DFT results

formula  space group  case  functional  result
ordered Cd0.5Zn0.5GeBi2  I-4  -  optPBE-vdW  calculated bandgap energy 0.00 eV
CsRbCd2P2  P4mm  -1.6% biaxial strain in the (001) plane  PET-MAD-S 1.6+D3(BJ) (machine-learned potential)  strain energy per atom 2.760 meV/atom; average in-plane stress (σxx + σyy)/2 (tensile > 0) -1.029 GPa
Zr3TiTa4Si4  I4mm  -  r²SCAN+SOC  N(E) within ~0.4 eV of EF 0.428 states/eV per atom; ZrTaSi–TiTaSi mixing energy (P4/nmm endmembers as reference) 12.79 meV/atom
Ba3Mg3AsP2H3  R3  -  HISS  cell volume per atom 21.5 A^3/atom